First-principles data

| compound | symmetry | system | method | remark | result |
|---|---|---|---|---|---|
| NiAg2Al5 intermetallic | R3m, No. 160 | - | DFT-PBEsol | - | a-axis lattice constant 2.841 Å; unit cell dimension c 52.77 Å; density ρ 5.529 g/cm³; avg. NN distance r_NN 2.682 Å; shortest interatomic distance d_min 2.395 Å |
| Y2Ir4CuP3 (yttrium iridium copper phosphide) | P-4m2, No. 115 | Te substitutional on P (TeP) (4-fold site), substituted fraction x = 1/12 | DFT-r2SCAN | - | a-axis lattice constant 4.038 Å; unit cell dimension c 9.988 Å; mean dopant–neighbour distance over the 4 closest atoms 2.614 Å; change in average atomic volume 1.753 % |
| ordered Mg0.125Cd0.875O | P3m1, No. 156 | Cu substitutional on Cd (CuCd) (site 2 of 3), substituted fraction x = 1/21 | DFT-r2SCAN | - | a-axis lattice constant 7.112 Å; unit cell dimension c 5.601 Å; mean dopant–neighbour distance over the 4 closest atoms 1.973 Å; change in average atomic volume -1.454 % |
| GdCrO3 (gadolinium chromium oxide) | Pnma, No. 62 | F substitutional on O (FO) (4-fold site), substituted fraction x = 1/24 | DFT-PBEsol | not the ground state | a-axis lattice constant 5.529 Å; b-axis lattice constant 7.562 Å; unit cell dimension c 5.276 Å; mean dopant–neighbour distance over the 2 closest atoms 2.062 Å; change in average atomic volume 0.454 % |